First-principles data

At the r²SCAN ΔSCF on r²SCAN+rVV10 geometries level, a V atom (in C3H7O2V; bonded to 2 O, and to 2 O of the surface) of the adsorbed product of the step O-VO(OiPr)2* + H → O-VO(OiPr)* + iPrOH (earlier: VO(OiPr)3 binds at O-H and loses OiPr as iPrOH) on hydroxylated α-cristobalite SiO2(101) (single silanols, 4.9 OH/nm²) (0.61 nm⁻² coverage) (remark: not checked against measurements; the product may have lower forms; about the mean of a spin-split line; less sure for a transition metal in a compound) shows a core-level V 2p3/2 binding-energy shift (relative to V bonded to 4 O in gaseous VO(OiPr)3) of -0.85 eV, an initial-state part of the V 2p3/2 shift (relative to V bonded to 4 O in gaseous VO(OiPr)3) of -0.93 eV and a final-state (screening) part of the V 2p3/2 shift (relative to V bonded to 4 O in gaseous VO(OiPr)3) of 0.08 eV.